Q: What does HSE06 hybrid DFT give for N$_{O}$–Cu$_{i}$ in quartz (silicon dioxide) (space group P3$_{2}$21) (charge +2, spin 1, about C1 symmetry, nucleus: Cu with 1 N at 1.85 Å and 2 O at 1.91 to 2.21 Å, part of the defect, 1.85 Å from the atom with the most spin) (remark: not checked against measurements)?
A: The C$_{Q}$(⁶³Cu) is -50.3 MHz and the EFG asymmetry parameter η is 0.89.

Q: What does r2SCAN on HSE06 geometries give for Cu$_{Zn}$–N$_{O}$ in wurtzite zinc(II) oxide (charge 0, spin 1, about C1 symmetry, nucleus: Cu with 1 N at 1.82 Å and 3 O at 1.98 to 2.02 Å, part of the defect and with the most spin) (remark: not checked against measurements)?
A: The C$_{Q}$(⁶³Cu) is -84.7 MHz.

Task: estimate the HSE06 hybrid DFT result for Cu$_{Hf}$ in ordered Hf$_{0.5}$Zr$_{0.5}$O$_{2}$ (space group Pc) (polar orthorhombic phase, Hf and Zr in alternate (001) planes, charge +1, spin 2, about C1 symmetry, nucleus: Cu with 6 O at 1.94 to 2.22 Å, part of the defect and with the most spin) (remark: not checked against measurements; this charge is never the stable one; a lower, rearranged state exists).
Answer: C$_{Q}$(⁶³Cu) -8.89 MHz and EFG asymmetry parameter η 0.24

Q: What does HSE06 hybrid DFT give for Cu$_{Hf}$ in monoclinic hafnium dioxide (space group P2$_{1}$/c) (charge -1, spin 1, about C1 symmetry, nucleus: Cu with 6 O at 1.92 to 2.31 Å, part of the defect and with the most spin) (remark: not checked against measurements; the ground state is unsure)?
A: The C$_{Q}$(⁶³Cu) is -12.3 MHz and the EFG asymmetry parameter η is 0.48.

Q: What does DD-PBE0 on HSE06 geometries give for Cu$_{Ti}$ in anatase (titania) (charge 0, spin 3/2, about C2v symmetry, nucleus: Cu with 6 O at 1.96 to 2.02 Å, part of the defect and with the most spin) (remark: not checked against measurements; a lower, rearranged state exists)?
A: The C$_{Q}$(⁶³Cu) is -8.31 MHz.

Task: estimate the DD-PBE0 on HSE06 geometries result for Cu$_{i}$ in α-aluminium oxide (charge +3, spin 1, about S6 symmetry, nucleus: Cu with 6 O at 1.92 Å, part of the defect and with the most spin) (remark: not checked against measurements).
Answer: C$_{Q}$(⁶³Cu) 0.34 MHz